DFT results

At the r²SCAN+rVV10 level, a surface O atom (bonded to H and Si, and to Hf of the adsorbate; level with the adsorbate-free surface's top heavy atom) beside the adsorbed product of the step O-Hf(NEtMe)3* + H2O → O-Hf(NEtMe)2(OH)* + HNEtMe (earlier: Hf(NEtMe)4 binds at O-H and loses NEtMe as HNEtMe) on OH-terminated α-cristobalite SiO$_{2}$(101) bearing 4.9 single Si–OH groups per square nanometer (at a coverage of 0.61/nm²) (remark: the product may have lower forms) shows a bond length O-H of 0.97 Å, a bond length O-Si of 1.65 Å and a bond length O-Hf (to the adsorbate) of 2.56 Å.